With r2SCAN+rVV10, we obtain for an O atom (bonded to C and Hf, and to Si of the surface; O-C 1.43 Å, O-Hf 2.09 Å, O-surface Si 1.85 Å) of intact adsorbed Hf(OMe)4 on dehydrated a-SiO₂ surface carrying free OH groups (1.4 per nm²) alongside strained, exposed Si atoms (coverage 0.69 per nm²) (remark: one small patch, and a learned potential made the glass; the surface is metastable, as it has a lower form; at best metastable, as a reacted form is lower) a height z (z = 0 at the top heavy atom of the adsorbate-free surface) of 0.8 Å.
With r2SCAN+rVV10, we obtain for a C atom (bonded to N and 2 C; C-N 1.36 Å, C-C 1.40 to 1.41 Å) of intact adsorbed benzotriazole on hydroxylated monoclinic HfO₂(1̄11) surface (2.3 terminal OH/nm², 2.3 bridging OH/nm²) (coverage 0.76 per nm²) a height z (z = 0 at the top heavy atom of the adsorbate-free surface) of 2.7 Å.
With r2SCAN+rVV10, we obtain for a Cl atom (in Cl3Hf; bonded to Hf; Cl-Hf 2.36 Å) of the adsorbed product of the step O-H* + HfCl4 → O-HfCl3* + HCl on OH-terminated amorphous Al₂O₃ (7.2 OH nm⁻²) (coverage 0.90 per nm²) (remark: one small patch, and a learned potential made the glass; the surface is metastable, as it has a lower form; the product may have lower forms) a height z (z = 0 at the top heavy atom of the adsorbate-free surface) of 2.3 Å.
With r2SCAN+rVV10, we obtain for a Cl atom (in Cl3MoO; bonded to Mo, and to Al of the surface; Cl-Mo 2.52 Å, Cl-surface Al 2.44 Å) of reacted MoOCl4 (split into Cl3MoO (on Al and Ni) and Cl (on Al and Ni)) on bare NiAl (110) substrate (coverage 1.08 per nm²) (remark: other products may be lower) a height z (z = 0 at the top heavy atom of the adsorbate-free surface) of 2.6 Å.
Calculations on a Ta atom (in C8H24N4Ta; bonded to 4 N, and to 2 Ru and 2 Al of the surface) of reacted Ta(NMe2)5 (split into C8H24N4Ta (on Al and Ru), C2H5N (on Al and Ru) and H (on Ru)) on bare RuAl(110) (coverage 1.00 per nm²) with r2SCAN+rVV10 (remark: other products may be lower) yield a height z (z = 0 at the top heavy atom of the adsorbate-free surface) of 2.5 Å.
Calculations on an F atom (in a molecule with no bond to the surface; bonded to Cl; F-Cl 1.67 Å) of intact adsorbed ClF3 on (2×2)-O_hcp/Ru(0001) at θ_O = 0.25 (coverage 0.99 per nm²) with r2SCAN+rVV10 (remark: partly dissociated, with a bond stretched by over 18%; at best metastable, as a reacted form is lower) yield a height z (z = 0 at the top heavy atom of the adsorbate-free surface) of 2.8 Å.
Calculations on a Xe atom (no bond to the surface) of reacted XeF2 (split into Xe (with no bond to the surface) and 2 × F (on Si)) on Si(100)-2×1 surface saturated with H–Si–Si–OH dimers, all oriented the same way within a row (coverage 0.85 per nm²) with r2SCAN+rVV10 (remark: other products may be lower) yield a height z (z = 0 at the top heavy atom of the adsorbate-free surface) of 2.1 Å.
With r2SCAN+rVV10, we obtain for a Cl atom (in Cl3Ti; bonded to Ti, and to 2 Mo of the surface; Cl-Ti 2.46 Å, Cl-surface Mo 2.56 to 2.87 Å) of the adsorbed product of the step TiCl4 → TiCl3* + Cl* on pristine Mo(110) (coverage 0.89 per nm²) (remark: the product may have lower forms) a height z (z = 0 at the top heavy atom of the adsorbate-free surface) of 2.3 Å.
Calculations on an F atom (bonded to Si; F-Si 1.65 Å; one of 2 alike) of intact adsorbed SiF4 on β-Si₃N₄(0001) (6.0 NH₂/nm², 6.0 NH/nm²) (coverage 0.67 per nm²) with r2SCAN+rVV10 yield a height z (z = 0 at the top heavy atom of the adsorbate-free surface) of 1.5 Å.
With r2SCAN+rVV10, we obtain for an N atom (bonded to 2 C and Ta; N-C 1.46 Å, N-Ta 2.04 Å; one of 3 alike) of intact adsorbed Ta(NMe2)5 on clean Si-Co-Si trilayer-terminated CoSi₂(111) (coverage 0.91 per nm²) (remark: at best metastable, as a reacted form is lower) a height z (z = 0 at the top heavy atom of the adsorbate-free surface) of 3.6 Å.
With r2SCAN+rVV10, we obtain for a Cl atom (bonded to Si, and to Ti of the surface; Cl-Si 2.17 Å, Cl-surface Ti 2.64 Å) of intact adsorbed Si2Cl6 on bare TiSi₂ (001) substrate (C54 phase) (coverage 0.64 per nm²) (remark: the thin slab distorts; the surface is metastable, as it has a lower form; partly dissociated, with a bond stretched by over 18%; at best metastable, as a reacted form is lower; a bond of the surface opens) a height z (z = 0 at the top heavy atom of the adsorbate-free surface) of 2.6 Å.